## vapor-phase exchange reaction [Ir(acac)(cod)] + BCl3 → [Ir(cod)Cl] + BCl2OC(CH3)(CHC(CH3)(O)), acac: acetylacetonate, cod: 1,5-cyclooctadiene
PW6B95-D3(BJ)//ωB97X-D3(BJ) results
remark: not checked against measurements
ΔH of reaction at 298 K: -32.3 kJ mol⁻¹

## ligand redistribution SiHCl3(g) + SiH4(g) → SiH2Cl2(g) + SiH3Cl(g)
ωB97M-V//ωB97X-D3(BJ) results
remark: not checked against measurements
ΔH of reaction at 298 K: 8.0 kJ mol⁻¹
reaction Gibbs free energy (T = 100 °C, p = 1 bar): 1.0 kJ mol⁻¹
reaction Gibbs free energy (T = 200 °C, p = 1 bar): -0.9 kJ mol⁻¹
reaction Gibbs free energy (T = 300 °C, p = 1 bar): -2.6 kJ mol⁻¹
reaction Gibbs free energy (T = 400 °C, p = 1 bar): -4.4 kJ mol⁻¹

## gas-phase protolysis SiH(N(CH3)2)3 + CH3SH → SiH(N(CH3)2)2(SCH3) + HN(CH3)2
PW6B95-D3(BJ)//ωB97X-D3(BJ) results
ΔH of reaction at 298 K: 1.1 kJ mol⁻¹

## vapor-phase conversion of RuF5 to Ru(CH3CH(CH3)O)F4 by protonolysis with CH3CH(CH3)OH (byproduct HF)
ωB97M-V//ωB97X-D3(BJ) results
remark: this method missed its lab check on transition metals' reaction enthalpies
ΔH of reaction at 298 K: -77.5 kJ mol⁻¹
reaction Gibbs free energy (T = 100 °C, p = 1 bar): -67.1 kJ mol⁻¹
reaction Gibbs free energy (T = 200 °C, p = 1 bar): -63.7 kJ mol⁻¹
reaction Gibbs free energy (T = 300 °C, p = 1 bar): -60.5 kJ mol⁻¹
reaction Gibbs free energy (T = 400 °C, p = 1 bar): -57.3 kJ mol⁻¹

## formation of RhH(PH2)Cl(CO) from RhCl(CO) and PH3 by gas-phase oxidative addition
PW6B95-D3(BJ)//ωB97X-D3(BJ) results
remark: the same calculation in ωB97M-V missed its lab check on transition metals' reaction enthalpies
ΔH of reaction at 298 K: -135.8 kJ mol⁻¹

## homogeneous gas-phase protolytic reaction between Ti(CH3O)3F and CH3OH producing Ti(CH3O)4 and HF
PW6B95-D3(BJ)//ωB97X-D3(BJ) results
remark: the same calculation in ωB97M-V missed its lab check on transition metals' reaction enthalpies
ΔH of reaction at 298 K: 47.0 kJ mol⁻¹

## the gas-phase ligand exchange ZnCl2 + SiH(CH3)3 → ZnHCl + SiCl(CH3)3
PBE0-D3(BJ)//ωB97X-D3(BJ) results
remark: not checked against measurements
ΔH of reaction at 298 K: -4.2 kJ mol⁻¹

## homogeneous gas-phase protolytic reaction between ZrH2F2 and H2 producing ZrH3F and HF
r2SCAN-D4//ωB97X-D3(BJ) results
remark: the same calculation in ωB97M-V missed its lab check on transition metals' reaction enthalpies
ΔH of reaction at 298 K: 242.8 kJ mol⁻¹

## ligand redistribution MoBr4(g) + SiH2Cl2(g) → MoHBr3(g) + SiHBrCl2(g)
PW6B95-D3(BJ)//ωB97X-D3(BJ) results
remark: not checked against measurements
ΔH of reaction at 298 K: 37.1 kJ mol⁻¹

## vapor-phase conversion of VCl4 to V((CH3)3CNH)Cl3 by protonolysis with (CH3)3CNH2 (byproduct HCl)
PW6B95-D3(BJ)//ωB97X-D3(BJ) results
remark: the same calculation in ωB97M-V missed its lab check on transition metals' reaction enthalpies
ΔH of reaction at 298 K: -1.5 kJ mol⁻¹

## homogeneous gas-phase protolytic reaction between BBr3 and CH3SH producing BBr2SCH3 and HBr
CCSD(T)//ωB97X-D3(BJ) results
ΔH of reaction at 298 K: -20.7 kJ mol⁻¹

## homogeneous gas-phase protolytic reaction between AlFI2 and HI producing AlI3 and HF
CCSD(T)//ωB97X-D3(BJ) results
ΔH of reaction at 298 K: 33.1 kJ mol⁻¹